Computed values

SrMgC2O6 in R-3 (-1% biaxial strain in the (0001) plane) was studied in r2SCAN+D3(BJ), where its calculated band gap equals 5.7 eV.